Relaxed structures from a DFT study of interstitial Mn in Al8SbAs7 (F-43m)

They can include metastable forms and reference structures, such as a clean host or a free molecule. Learned potentials proposed many of the starting structures, and made any amorphous part.

A periodic cell (Al32As28MnSb4, atomic moments summing to 3.3 μB), relaxed in r2SCAN with forces of up to 0.17 eV/Å left:
65
Lattice="0 11.485 0 -11.485 0 0 0 0 11.485" pbc="T T T"
As -11.449 5.74 0.008
Sb -5.809 5.71 0.037
Al -4.322 1.462 1.433
Al -1.521 4.324 1.41
Al -7.167 10.067 1.421
Al -9.946 1.473 1.471
Mn -9.939 4.228 1.541
Al -7.359 4.227 1.544
Al -4.28 7.234 1.471
Al -10.031 7.266 1.461
Al -1.514 10.01 1.481
As -0.059 2.892 2.828
As -2.872 0.037 2.859
As -5.76 2.891 2.859
As -2.893 5.769 2.862
As -8.586 5.917 2.949
As -0.025 8.648 2.872
As -5.721 8.654 2.857
As -8.597 11.478 2.866
Al -7.24 1.509 4.237
Al -9.923 4.273 4.241
Al -1.497 7.244 4.245
Al -4.234 10.02 4.25
Al -1.447 1.424 4.331
Al -4.322 4.318 4.286
Al -10.048 10.062 4.298
Al -7.106 7.259 4.36
As -11.468 0.013 5.737
Sb -5.747 0.008 5.737
As -8.597 2.884 5.748
As -2.877 2.893 5.717
Sb -11.481 5.738 5.719
As -5.718 5.76 5.744
As -8.609 8.646 5.741
As -2.864 8.63 5.743
Al -10.046 1.451 7.168
Al -4.241 1.498 7.214
Al -7.169 4.329 7.161
Al -1.513 4.273 7.22
Al -9.991 7.243 7.206
Al -4.298 7.196 7.183
Al -7.237 10.005 7.242
Al -1.424 10.063 7.165
As -8.61 0.021 8.602
As -2.867 0 8.598
As -5.727 2.893 8.581
As -0.029 2.874 8.579
As -8.607 5.76 8.586
As -2.867 5.764 8.629
As -11.471 8.627 8.599
As -5.74 8.619 8.615
Al -7.112 1.406 9.994
Al -1.503 1.499 9.981
Al -10.044 4.284 9.959
Al -4.281 4.278 9.994
Al -7.234 7.234 9.994
Al -1.423 7.206 10.034
Al -9.989 10.016 9.982
Al -4.302 10.052 10.039
As -8.614 2.808 11.341
As -5.721 0.007 11.478
Sb -0.007 0.011 11.479
As -2.899 2.88 11.454
As -8.602 8.643 11.467
As -2.873 8.608 11.473

A periodic cell (Al32As28MnSb4, charge -1, atomic moments summing to 2.7 μB), relaxed in r2SCAN with forces of up to 0.31 eV/Å left:
65
Lattice="0 11.485 0 -11.485 0 0 0 0 11.485" pbc="T T T"
Sb -5.797 5.712 0.023
Al -4.247 1.397 1.337
Al -1.444 4.334 1.407
Al -10.093 7.252 1.351
Al -1.509 9.993 1.45
Al -7.175 10.07 1.398
Al -9.997 1.515 1.453
Al -4.273 7.233 1.461
Al -7.306 4.203 1.571
As -5.58 2.836 2.745
As -8.623 0.005 2.811
As -2.855 0.012 2.828
As -0.009 2.894 2.818
As -2.885 5.756 2.848
As -8.646 5.931 2.788
As -5.738 8.646 2.837
As -0.013 8.641 2.829
Al -7.25 1.566 4.105
Al -9.906 4.241 4.119
Mn -7.313 4.116 4.203
Al -1.482 7.236 4.215
Al -4.251 10.026 4.215
Al -1.446 1.471 4.262
Al -4.329 4.287 4.273
Al -7.206 7.242 4.277
Al -10.055 10.067 4.261
As -0.004 0.029 5.688
Sb -5.78 0.055 5.661
As -2.885 2.888 5.714
Sb -11.442 5.717 5.663
As -5.765 5.779 5.7
As -8.632 8.647 5.721
As -2.862 8.636 5.697
As -8.575 2.916 5.866
Al -4.304 7.205 7.122
Al -1.435 10.075 7.129
Al -10.075 1.432 7.162
Al -4.273 1.505 7.193
Al -1.496 4.281 7.184
Al -7.163 4.356 7.242
Al -10.007 7.241 7.192
Al -7.229 10.022 7.19
As -8.605 0.032 8.579
As -2.881 0.009 8.564
As -5.716 2.899 8.612
As 0.001 2.902 8.569
As -8.622 5.796 8.616
As -2.886 5.771 8.569
As -5.741 8.622 8.565
As -0.015 8.631 8.566
Al -1.488 1.505 9.933
Al -9.999 10.018 9.937
Al -7.178 1.469 10.026
Al -10.056 4.33 10.023
Al -4.248 4.282 9.994
Al -1.451 7.197 10.01
Al -7.224 7.259 9.991
Al -4.316 10.053 10.005
As -5.742 0.005 11.429
Sb -0.012 0.01 11.442
As -8.626 2.894 11.445
As -2.839 2.89 11.434
As -0.017 5.77 11.441
As -2.894 8.617 11.442
As -8.614 8.663 11.435

A periodic cell (Al32As28MnSb4, charge -1, atomic moments summing to 2.6 μB), relaxed in r2SCAN with forces of up to 0.11 eV/Å left:
65
Lattice="0 11.485 0 -11.485 0 0 0 0 11.485" pbc="T T T"
Sb -0.009 0.028 0.042
As -8.612 2.886 0.044
As -2.858 2.875 0.047
As 0.001 5.74 0.033
As -8.619 8.599 0.047
As -2.874 8.622 0.03
Sb -5.764 5.762 0.055
Al -4.308 1.422 1.438
Al -7.167 10.044 1.444
Al -9.977 1.509 1.54
Al -7.248 4.241 1.547
Al -1.436 4.311 1.468
Al -10.062 7.172 1.468
Al -4.248 7.249 1.541
Al -1.496 9.995 1.53
As -2.878 0.006 2.908
As -5.706 2.868 2.877
As -0.015 2.876 2.89
As -2.875 5.74 2.91
As -8.625 5.753 2.897
As -11.482 8.621 2.908
As -5.749 8.623 2.92
As -8.608 11.455 2.879
Al -7.254 1.512 4.205
Al -1.407 1.42 4.336
Al -10.047 4.29 4.252
Al -4.314 4.3 4.349
Al -7.171 7.136 4.341
Al -1.508 7.249 4.282
Al -4.264 10.01 4.296
Al -10.044 10.054 4.349
As -8.637 2.906 5.621
As -2.84 2.868 5.737
As -8.611 8.574 5.734
As -11.453 0.017 5.79
Sb -5.776 0.041 5.809
As -5.763 5.695 5.795
Sb -0.022 5.762 5.797
As -2.889 8.622 5.783
Al -10.016 1.486 7.25
Al -4.309 7.134 7.205
Al -1.41 10.042 7.2
Al -4.167 1.512 7.286
Al -7.223 4.238 7.258
Al -1.512 4.241 7.281
Al -9.978 7.242 7.284
Al -7.235 9.887 7.268
Mn -7.524 1.693 7.561
As -0.009 2.885 8.644
As -8.613 5.739 8.649
As -5.702 8.576 8.644
As -8.624 11.294 8.647
As -2.843 11.453 8.641
As -5.583 2.908 8.665
As -2.863 5.752 8.658
As -0.014 8.597 8.652
Al -7.222 1.49 10.044
Al -1.506 1.509 10.009
Al -7.25 7.243 10.013
Al -10.043 4.297 10.075
Al -4.219 4.29 10.08
Al -1.436 7.17 10.095
Al -10.037 9.951 10.07
Al -4.316 10.055 10.078
As -5.761 0.017 11.484

A periodic cell (Al32As28MnSb4, charge +3, atomic moments summing to 2.4 μB), relaxed in r2SCAN:
65
Lattice="0 11.485 0 -11.485 0 0 0 0 11.485" pbc="T T T"
Sb -0.022 0.032 0.006
Sb -5.75 5.759 0.004
As -0.016 5.771 0.001
As -8.626 8.645 0.015
Al -1.471 4.314 1.349
Al -4.345 1.441 1.424
Al -9.903 1.483 1.423
Al -10.07 7.201 1.417
Al -4.303 7.365 1.424
Al -7.182 10.089 1.42
Al -7.251 4.283 1.499
Al -1.504 10.021 1.5
As -0.006 2.863 2.847
As -2.922 5.778 2.848
As -8.619 0.015 2.885
As -2.9 0.025 2.856
As -5.763 2.885 2.856
As -8.621 5.799 2.858
As -11.472 8.65 2.858
As -5.77 8.651 2.885
Al -7.25 1.525 4.24
Al -9.911 4.255 4.213
Mn -1.452 4.331 4.235
Al -1.531 7.36 4.214
Al -4.26 10.019 4.239
Al -1.461 1.382 4.299
Al -4.404 4.323 4.299
Al -7.182 7.198 4.314
Al -10.073 10.089 4.315
Sb -5.746 0.037 5.748
As -0.011 0.024 5.744
As -2.894 2.892 5.743
As -5.761 5.776 5.744
As -8.603 8.668 5.718
As -8.623 2.889 5.771
Sb -11.469 5.804 5.798
As -2.897 8.647 5.772
Al -10.077 1.449 7.177
Al -7.179 4.346 7.169
Al -4.338 7.196 7.178
Al -7.238 10.034 7.248
Al -1.44 10.091 7.169
Al -4.292 1.494 7.291
Al -1.517 4.27 7.311
Al -9.903 7.368 7.295
As -8.623 0.047 8.608
As -2.873 0.016 8.617
As -11.481 2.893 8.62
As -5.772 2.912 8.617
As -8.623 5.755 8.621
As -2.894 5.791 8.62
As -5.741 8.649 8.609
As -0.032 8.648 8.621
Al -1.509 1.526 9.972
Al -4.258 4.273 9.97
Al -7.243 7.296 9.979
Al -9.973 10.027 9.978
Al -7.181 1.453 10.051
Al -10.08 4.344 10.058
Al -1.444 7.192 10.058
Al -4.331 10.09 10.051
As -5.761 0.024 11.477
As -8.605 2.93 11.458
As -2.911 2.874 11.483
As -2.857 8.665 11.459

A periodic cell (Al32As28MnSb4, charge -1, atomic moments summing to 3.2 μB), relaxed in r2SCAN with forces of up to 0.10 eV/Å left:
65
Lattice="0 11.485 0 -11.485 0 0 0 0 11.485" pbc="T T T"
Sb -11.484 0.048 0.012
Sb -5.737 5.784 0.011
As -0.027 5.759 0.008
As -8.635 8.637 0.013
Al -4.328 1.458 1.427
Al -1.48 4.307 1.426
Al -10.081 7.19 1.436
Al -7.198 10.072 1.43
Al -9.93 1.513 1.469
Al -7.259 4.289 1.492
Al -4.274 7.34 1.469
Al -1.498 10.013 1.491
As -2.893 0.018 2.85
As -11.477 2.843 2.81
As -5.768 2.893 2.849
As -2.941 5.796 2.812
As -8.618 0.011 2.875
As -8.648 5.768 2.875
As -0.018 8.624 2.873
As -5.775 8.652 2.876
Al -7.266 1.533 4.247
Al -4.253 10.005 4.246
Al -1.433 1.407 4.278
Al -10.036 4.261 4.26
Mn -1.492 4.29 4.26
Al -4.378 4.352 4.277
Al -7.203 7.192 4.307
Al -1.524 7.24 4.261
Al -10.077 10.067 4.306
As -0.009 0.015 5.741
Sb -5.732 0.053 5.727
As -8.645 2.897 5.749
As -2.886 2.9 5.718
As -5.769 5.776 5.741
As -2.889 8.627 5.749
As -8.596 8.674 5.726
Sb -11.395 5.876 5.812
Al -10.073 1.457 7.172
Al -7.209 4.339 7.165
Al -1.477 4.31 7.222
Al -4.329 7.198 7.172
Al -7.226 10.045 7.237
Al -1.446 10.062 7.166
Al -4.265 1.521 7.268
Al -9.915 7.354 7.303
As -8.623 0.04 8.61
As -2.862 0.027 8.605
As -5.76 2.923 8.605
As -0.001 2.91 8.599
As -8.61 5.775 8.631
As -2.878 5.785 8.6
As -5.746 8.648 8.611
As -0.01 8.659 8.631
Al -7.18 1.462 10.041
Al -1.498 1.533 9.988
Al -4.253 4.286 9.987
Al -7.239 7.277 10.009
Al -9.995 10.031 10.008
Al -4.323 10.09 10.041
Al -10.078 4.343 10.053
Al -1.442 7.192 10.052
As -5.76 0.025 11.478
As -8.607 2.921 11.452
As -2.898 2.888 11.475
As -2.865 8.662 11.452

A periodic cell (Al32As28MnSb4, charge +1, atomic moments summing to 3.9 μB), relaxed in r2SCAN:
65
Lattice="0 11.485 0 -11.485 0 0 0 0 11.485" pbc="T T T"
Sb -11.474 0.028 0.028
As -5.722 0.028 0.023
As -8.587 2.879 0.018
As -2.861 2.9 0.024
As -11.473 5.766 0.022
Sb -5.739 5.776 0
As -2.841 8.629 0.019
As -8.614 8.654 0.034
Al -10.037 7.192 1.448
Al -7.151 10.073 1.444
Al -9.982 1.518 1.517
Al -4.287 1.458 1.457
Al -7.21 4.264 1.5
Al -1.416 4.321 1.453
Al -4.23 7.25 1.499
Al -1.48 10.019 1.518
As -8.582 0.021 2.874
As -2.859 0.028 2.894
As -11.47 2.901 2.896
As -5.721 2.893 2.893
As -8.607 5.745 2.865
As -2.847 5.765 2.885
As -11.466 8.629 2.88
As -5.705 8.648 2.867
Al -7.162 7.198 4.22
Al -7.209 1.499 4.266
Al -1.421 1.458 4.321
Al -9.979 4.275 4.273
Al -4.259 4.307 4.299
Al -1.462 7.25 4.267
Al -4.236 10.021 4.271
Al -10.085 10.128 4.264
As -8.608 2.865 5.741
As -8.607 8.644 5.666
As -2.832 8.648 5.741
As -11.474 0.028 5.758
As -2.854 2.891 5.76
Sb -11.451 5.779 5.779
As -5.724 5.765 5.759
Sb -5.746 11.48 5.781
Al -10.039 1.447 7.191
Al -4.231 1.498 7.246
Al -7.155 4.215 7.19
Al -1.465 4.265 7.248
Mn -7.216 7.23 7.25
Al -4.187 7.2 7.198
Al -1.411 10.072 7.188
Al -9.987 7.3 7.293
Al -7.264 10.014 7.303
As -2.837 0.022 8.621
As -11.467 2.879 8.625
As -5.706 2.865 8.643
As -8.597 5.663 8.637
As -2.832 5.746 8.642
As -5.629 8.644 8.648
As -11.483 8.654 8.649
As -8.618 0.036 8.651
Al -1.481 1.519 10.022
Al -4.236 4.272 10.014
Al -7.253 7.302 10.026
Al -9.986 10.023 10.021
Al -7.156 1.447 10.072
Al -10.089 4.267 10.126
Al -1.415 7.192 10.071
Al -4.227 10.126 10.122

A periodic cell (Al32As28MnSb4, charge +1, atomic moments summing to 3.7 μB), relaxed in r2SCAN with forces of up to 0.14 eV/Å left:
65
Lattice="0 11.485 0 -11.485 0 0 0 0 11.485" pbc="T T T"
As -0.048 5.778 -0.001
Sb -0.03 11.454 0.027
As -8.597 3.021 0.088
Al -4.331 1.435 1.395
Al -1.468 4.33 1.421
Al -10.059 7.183 1.407
Al -7.2 10.068 1.41
Al -10.007 1.558 1.529
Al -4.266 7.259 1.49
Al -1.535 9.939 1.538
Al -7.155 4.332 1.562
As -2.891 0.015 2.839
As -8.632 0.017 2.851
As -5.712 2.873 2.874
As -0.059 2.894 2.869
As -8.623 5.777 2.865
As -2.892 5.755 2.863
As -11.474 8.604 2.87
As -5.776 8.631 2.85
Al -7.242 1.504 4.222
Al -10.005 4.261 4.214
Al -1.506 7.233 4.243
Al -4.263 9.991 4.218
Al -1.473 1.437 4.294
Al -4.31 4.328 4.319
Al -7.186 7.184 4.299
Al -10.061 10.065 4.293
Sb -5.731 0.022 5.707
As -8.615 2.892 5.703
As -2.877 2.879 5.744
Sb -11.479 5.75 5.727
As -5.757 5.752 5.73
As -8.625 8.616 5.708
As -2.89 8.615 5.721
As -0.048 11.477 5.698
Al -10.05 1.399 7.046
Al -7.154 9.92 7.149
Al -1.469 10.057 7.147
Al -4.271 1.509 7.232
Al -7.191 4.326 7.154
Al -1.498 4.275 7.203
Al -4.309 7.162 7.151
Al -10.005 7.258 7.218
As -8.605 11.393 8.455
As -2.886 0.011 8.597
As -11.432 2.874 8.604
As -5.776 2.888 8.594
As -2.875 5.737 8.598
As -8.615 5.771 8.59
As -5.714 8.604 8.607
As -0.059 8.607 8.578
Al -10.01 9.947 9.915
Mn -9.779 1.433 10.023
Al -7.195 1.465 10.038
Al -1.517 1.499 9.979
Al -4.266 4.249 9.969
Al -1.471 7.186 10.039
Al -7.241 7.253 9.977
Al -4.331 10.083 10.044
Al -10.046 4.422 10.085
As -5.784 0.02 11.46
As -2.884 2.883 11.468
Sb -5.73 5.768 11.458
As -8.631 8.629 11.459
As -2.892 8.637 11.466

A periodic cell (Al32As28MnSb4, atomic moments summing to 3.3 μB), relaxed in r2SCAN with forces of up to 0.16 eV/Å left:
65
Lattice="0 11.485 0 -11.485 0 0 0 0 11.485" pbc="T T T"
As -2.879 8.61 0.01
Sb -0.06 11.425 0.064
Al -4.375 1.486 1.363
Al -1.442 4.303 1.421
Al -10.008 7.12 1.364
Al -7.183 10.047 1.421
Al -10.017 1.469 1.484
Al -7.255 4.238 1.486
Al -4.256 7.231 1.492
Al -1.56 9.937 1.611
As -2.959 0.147 2.847
As -2.888 5.713 2.849
As -5.772 8.601 2.848
As -8.607 -0.001 2.857
As -5.759 2.875 2.862
As -0.001 2.881 2.856
As -8.615 5.736 2.862
As -11.351 8.53 2.856
Al -7.228 1.479 4.246
Al -10.004 4.257 4.243
Al -1.499 7.21 4.185
Mn -1.567 9.921 4.192
Al -4.264 9.986 4.178
Al -1.479 1.509 4.289
Al -4.32 4.296 4.3
Al -7.19 7.171 4.3
Al -9.979 10.009 4.293
As -8.624 2.862 5.723
As -5.758 5.731 5.722
Sb -0.02 5.744 5.739
Sb -5.735 11.46 5.733
As -0.029 11.461 5.699
As -2.892 2.887 5.764
As -8.601 8.597 5.765
As -2.856 8.621 5.811
Al -10.053 1.438 7.163
Al -4.264 1.481 7.236
Al -7.19 4.297 7.162
Al -1.499 4.25 7.249
Al -4.351 7.14 7.185
Al -10.004 7.223 7.237
Al -7.236 9.991 7.247
Al -1.433 10.052 7.261
As -2.885 0.008 8.634
As -0.01 2.843 8.608
As -5.764 2.865 8.601
As -8.622 5.722 8.603
As -2.879 5.756 8.612
As -11.477 8.603 8.636
As -5.734 8.611 8.614
As -8.645 11.48 8.606
Al -7.203 1.431 10.037
Al -1.491 1.469 10.02
Al -10.059 4.286 10.038
Al -4.269 4.253 9.973
Al -7.235 7.218 9.975
Al -10.014 9.997 10.019
Al -1.45 7.182 10.061
Al -4.308 10.038 10.062
As -8.635 2.854 11.478
As -2.877 2.886 11.462
Sb -5.753 5.734 11.482
As -0.011 5.725 11.459
As -8.601 8.611 11.464
As -5.765 11.479 11.458

A periodic cell (Al32As28MnSb4, atomic moments summing to 3.3 μB), relaxed in r2SCAN with forces of up to 0.28 eV/Å left:
65
Lattice="0 11.485 0 -11.485 0 0 0 0 11.485" pbc="T T T"
Sb -11.466 0.013 0.021
As -5.706 0.007 0.028
As -8.597 2.894 0.001
As -2.834 2.885 0.043
As -11.449 5.76 0.032
Sb -5.737 5.757 0.03
As -8.593 8.636 0.041
As -2.847 8.635 0.022
Al -4.286 1.449 1.458
Al -9.956 1.503 1.504
Al -7.235 4.259 1.52
Al -1.405 4.329 1.457
Al -10.023 7.188 1.472
Al -4.227 7.253 1.511
Al -1.472 9.993 1.518
Al -7.147 10.066 1.463
As -8.587 0.005 2.892
As -2.846 0.005 2.871
As -11.449 2.888 2.872
As -5.738 2.875 2.881
As -8.595 5.752 2.918
As -2.837 5.768 2.882
As -11.455 8.621 2.9
As -5.712 8.63 2.903
Al -1.35 1.381 4.262
Al -7.222 1.506 4.276
Al -9.998 4.266 4.291
Al -4.254 4.281 4.261
Al -7.152 7.196 4.319
Al -1.465 7.242 4.286
Al -10.016 10.049 4.331
Al -4.226 10.024 4.277
As -2.82 2.775 5.608
Sb -5.724 0.028 5.782
As -8.612 2.88 5.762
As -5.695 5.738 5.783
Sb -0.034 5.714 5.808
As -8.585 8.605 5.763
As -2.843 8.645 5.76
As -11.442 11.483 5.76
Al -10.05 1.457 7.202
Al -7.24 4.324 7.213
Al -9.995 7.238 7.25
Al -4.276 7.277 7.237
Al -1.404 10.069 7.194
Al -4.162 1.487 7.254
Al -1.586 4.208 7.276
Mn -4.165 4.266 7.255
Al -7.232 10.012 7.257
As -8.595 0.038 8.628
As -11.478 2.894 8.628
As -5.759 2.908 8.642
As -8.613 5.775 8.646
As -11.447 8.65 8.631
As -2.828 11.483 8.644
As -2.84 5.897 8.719
As -5.746 8.653 8.652
Al -1.475 1.52 10.007
Al -7.227 7.257 10.024
Al -9.955 10.018 10.018
Al -7.171 1.416 10.107
Al -10.049 4.323 10.062
Al -4.181 4.289 10.06
Al -1.353 7.25 10.12
Al -4.282 10.065 10.074

A periodic cell (Al32As28MnSb4, charge -1, atomic moments summing to 3.1 μB), relaxed in r2SCAN:
65
Lattice="0 11.485 0 -11.485 0 0 0 0 11.485" pbc="T T T"
As -11.471 5.748 0.011
Sb -5.758 5.694 0.036
As -2.871 8.587 0.011
Al -4.224 1.386 1.378
Al -1.429 4.312 1.45
Al -10.047 7.221 1.399
Al -7.15 10.04 1.437
Al -9.981 1.484 1.498
Al -7.261 4.179 1.538
Al -4.252 7.197 1.512
Al -1.484 9.965 1.492
As -5.65 2.769 2.786
As -8.615 5.835 2.833
As -11.476 2.867 2.86
As -2.887 5.703 2.9
As -11.475 8.598 2.87
As -5.726 8.607 2.88
As -8.618 11.446 2.853
As -2.837 11.476 2.868
Al -7.209 1.446 4.177
Al -9.94 4.245 4.181
Al -1.482 7.199 4.247
Al -4.229 9.991 4.25
Al -1.429 1.445 4.312
Mn -7.119 4.233 4.269
Al -4.372 4.274 4.344
Al -7.17 7.193 4.338
Al -10.046 10.028 4.312
As -11.461 0.011 5.732
Sb -5.738 0 5.74
As -2.88 2.863 5.741
Sb -11.447 5.706 5.721
As -2.824 8.624 5.732
As -8.535 2.885 5.767
As -5.699 5.817 5.806
As -8.616 8.607 5.755
Al -10.036 1.422 7.188
Al -4.237 1.481 7.241
Al -1.491 4.242 7.22
Al -7.123 4.345 7.243
Al -9.989 7.217 7.238
Al -4.247 7.22 7.192
Al -7.215 9.971 7.237
Al -1.403 10.057 7.178
As -8.576 0.011 8.606
As -11.458 2.879 8.599
As -5.71 2.867 8.631
As -8.609 5.745 8.634
As -2.847 5.753 8.612
As -11.471 8.611 8.616
As -5.711 8.608 8.623
As -2.853 11.467 8.614
Al -1.464 1.483 9.973
Al -4.228 4.258 10.003
Al -7.203 7.217 10.003
Al -9.967 9.998 9.979
Al -7.153 1.436 10.066
Al -10.045 4.304 10.065
Al -1.421 7.175 10.064
Al -4.291 10.034 10.066
As -8.618 2.854 11.475
As -2.824 2.877 11.467
As -8.577 8.624 11.466
Sb -11.474 11.472 11.482
As -5.717 11.473 11.481

A periodic cell (Al32As28MnSb4, charge -1, atomic moments summing to 3.2 μB), relaxed in r2SCAN with forces of up to 0.25 eV/Å left:
65
Lattice="0 11.485 0 -11.485 0 0 0 0 11.485" pbc="T T T"
As -2.892 2.876 0.001
As -8.639 8.614 0.007
Sb -0.032 11.475 0.013
As -8.552 2.959 0.056
Al -4.35 1.434 1.417
Al -1.465 4.314 1.435
Al -10.085 7.159 1.42
Al -7.204 10.049 1.435
Al -9.971 1.542 1.508
Al -4.273 7.244 1.496
Al -1.555 9.965 1.523
Al -7.217 4.301 1.55
As -2.898 0.02 2.867
As -5.748 2.878 2.877
As -0.037 2.876 2.869
As -2.902 5.745 2.874
As -8.641 5.765 2.883
As -5.774 8.613 2.874
As -0.011 8.62 2.862
As -8.637 11.479 2.871
Al -7.266 1.502 4.243
Al -10.014 4.241 4.246
Al -1.521 7.242 4.243
Al -4.273 9.991 4.244
Al -1.452 1.433 4.324
Al -4.348 4.316 4.318
Al -7.203 7.168 4.32
Al -10.083 10.063 4.322
Sb -5.756 0.011 5.732
As -8.643 2.867 5.745
As -2.913 2.876 5.72
Sb -0.017 5.755 5.733
As -8.642 8.605 5.724
As -2.901 8.613 5.741
As -0.027 0.001 5.759
As -5.78 5.737 5.75
Al -10.082 1.432 7.193
Al -4.274 1.504 7.246
Al -7.218 4.298 7.187
Al -1.588 4.303 7.186
Al -10.012 7.239 7.247
Al -4.35 7.171 7.169
Al -7.221 9.942 7.187
Al -1.466 10.05 7.175
As -0.077 2.965 8.509
As -8.561 11.435 8.53
As -5.778 2.871 8.619
As -8.643 5.738 8.62
As -2.916 5.767 8.61
As -5.753 8.61 8.608
As -0.038 8.614 8.611
As -2.897 11.482 8.609
Al -1.52 1.545 9.939
Al -9.977 9.976 9.947
Mn -9.989 1.54 9.957
Al -4.274 4.243 9.985
Al -7.269 7.242 9.984
Al -7.229 1.435 10.053
Al -10.081 4.281 10.051
Al -1.454 7.163 10.054
Al -4.352 10.067 10.052
As -5.79 0.004 11.482
As -0.027 5.724 11.477
Sb -5.757 5.755 11.476
As -2.897 8.621 11.467

A periodic cell (Al32As28MnSb4, charge +1, atomic moments summing to 3.9 μB), relaxed in r2SCAN:
65
Lattice="0 11.485 0 -11.485 0 0 0 0 11.485" pbc="T T T"
Sb -5.755 5.728 0.018
Al -4.23 1.393 1.363
Al -1.415 4.326 1.417
Al -10.088 7.251 1.362
Al -7.155 10.067 1.417
Al -9.992 1.49 1.472
Al -7.277 4.205 1.486
Al -4.24 7.24 1.47
Al -1.489 9.992 1.475
As -0.004 2.867 2.836
As -2.834 5.773 2.844
As -5.708 8.647 2.844
As -8.615 11.478 2.836
As -2.846 0.012 2.863
As -5.624 2.868 2.852
As -8.614 5.858 2.852
As -11.469 8.635 2.863
Al -7.256 1.487 4.19
Al -9.995 4.225 4.189
Mn -7.223 4.258 4.24
Al -1.464 7.248 4.241
Al -4.234 10.017 4.242
Al -1.417 1.444 4.299
Al -4.185 4.316 4.297
Al -7.166 7.297 4.296
Al -10.037 10.064 4.299
As -11.473 0.009 5.724
Sb -5.747 0.025 5.716
Sb -11.455 5.735 5.716
As -5.725 5.756 5.724
As -2.851 8.63 5.725
As -8.602 2.88 5.819
As -2.832 2.871 5.751
As -8.611 8.649 5.751
Al -10.089 1.392 7.222
Al -4.24 1.497 7.218
Al -1.47 4.268 7.231
Al -9.984 7.241 7.219
Al -4.263 7.218 7.183
Al -7.213 10.011 7.232
Al -1.419 10.063 7.166
Al -7.152 4.329 7.27
As -8.592 0.011 8.612
As -2.862 0.005 8.591
As -11.47 2.889 8.612
As -5.71 2.871 8.623
As -8.61 5.77 8.623
As -2.86 5.758 8.602
As -11.477 8.619 8.591
As -5.723 8.621 8.602
Al -7.162 1.443 10.043
Al -1.483 1.493 9.974
Al -10.038 4.32 10.043
Al -4.238 4.271 9.994
Al -7.211 7.244 9.993
Al -1.422 7.191 10.035
Al -9.989 9.997 9.974
Al -4.29 10.059 10.035
As -5.728 0.009 11.463
As -8.622 2.859 11.458
As -2.842 2.895 11.467
As -11.473 5.753 11.463
As -8.586 8.64 11.467
As -2.865 8.617 11.461
Sb -11.484 11.482 11.469

A periodic cell (Al32As28MnSb4, atomic moments summing to 3.2 μB), relaxed in r2SCAN:
65
Lattice="0 11.485 0 -11.485 0 0 0 0 11.485" pbc="T T T"
Sb -5.777 5.706 0.061
Al -4.236 1.395 1.353
Al -1.414 4.323 1.414
Al -10.085 7.245 1.353
Al -7.157 10.068 1.414
Al -9.973 1.508 1.485
Al -4.249 7.232 1.484
Al -1.488 9.992 1.483
Al -7.277 4.204 1.6
As -0.003 2.879 2.844
As -8.603 11.478 2.844
As -2.846 0.011 2.855
As -5.566 2.798 2.854
As -2.834 5.761 2.852
As -8.683 5.914 2.856
As -11.47 8.635 2.855
As -5.721 8.646 2.852
Mn -7.283 4.197 4.129
Al -7.216 1.491 4.179
Al -9.992 4.266 4.18
Al -1.46 7.245 4.238
Al -4.237 10.021 4.239
Al -1.423 1.447 4.293
Al -4.204 4.284 4.289
Al -7.197 7.277 4.289
Al -10.035 10.059 4.293
As -11.473 0.009 5.713
Sb -5.742 0.018 5.734
Sb -11.464 5.741 5.735
As -5.746 5.735 5.688
As -2.854 8.627 5.719
As -8.571 2.911 5.798
As -2.828 2.874 5.763
As -8.608 8.653 5.763
Al -10.061 1.42 7.172
Al -4.238 1.5 7.23
Al -1.471 4.268 7.249
Al -9.981 7.244 7.23
Al -4.284 7.197 7.153
Al -7.213 10.011 7.249
Al -1.419 10.062 7.156
Al -7.152 4.33 7.25
As -8.595 0.032 8.605
As -2.853 0.002 8.595
As -11.449 2.886 8.605
As -5.708 2.884 8.628
As -8.599 5.773 8.628
As -2.879 5.761 8.604
As -11.48 8.629 8.595
As -5.721 8.603 8.604
Al -7.166 1.459 10.05
Al -1.463 1.494 9.969
Al -10.023 4.315 10.05
Al -4.248 4.277 10.015
Al -7.205 7.234 10.014
Al -1.433 7.194 10.031
Al -9.987 10.018 9.969
Al -4.286 10.049 10.031
As -5.728 0.002 11.449
As -11.479 5.753 11.45
Sb -11.476 0.006 11.482
As -8.597 2.884 11.483
As -2.83 2.889 11.455
As -2.869 8.612 11.472
As -8.591 8.652 11.455
